optB88-vdW gives Sc2Ir3Sn2 (space group R3m, #160) (remark: doubtful: it includes the strain energy of another functional's geometry) an enthalpy of formation of -0.63 eV atom⁻¹.
SCAN predicts that Ba2SeH2 (space group I4/mmm, #139) (remark: doubtful: it includes the strain energy of another functional's geometry) has an enthalpy of formation of -1.27 eV atom⁻¹.
DFT (PBEsol) predicts that MoCo3NiSi7 (space group Pmm2) has an enthalpy of formation of -0.48 eV atom⁻¹.
DFT (PBEsol) gives U3Si2C2 (space group I4/mmm, #139) an enthalpy of formation of -0.23 eV atom⁻¹.
SevenNet-0 (machine-learned potential) predicts that YCr4C4 (space group I4/m) has an enthalpy of formation of -0.30 eV atom⁻¹.
DFT (LDA) gives Ru9Ni (space group P-6m2, #187) (remark: doubtful: it includes the strain energy of another functional's geometry) an enthalpy of formation of 0.05 eV atom⁻¹.
AM05 gives Ag2Au3In (space group C2) (remark: doubtful: it includes the strain energy of another functional's geometry) an enthalpy of formation of -0.12 eV atom⁻¹.
DFT (r2SCAN) predicts that Zr4GaB (space group P4/mcc, #124) has an enthalpy of formation of -0.43 eV atom⁻¹.
BEEF-vdW gives Lu3ZrRu4 (space group C2/m, #12) (remark: doubtful: it includes the strain energy of another functional's geometry) an enthalpy of formation of -0.50 eV atom⁻¹.
rMS-RPBEl predicts that Cd2SnPbP3Bi (space group P1, #1) (remark: doubtful: it includes the strain energy of another functional's geometry) has an enthalpy of formation of 0.08 eV atom⁻¹.
SCAN gives Sn2Cd2S3Te (space group P4mm) (remark: doubtful: it includes the strain energy of another functional's geometry) an enthalpy of formation of -0.41 eV atom⁻¹.
hybrid DFT (HSE06) gives AuSi4As2 (space group C2/m, #12) an enthalpy of formation of 0.19 eV atom⁻¹.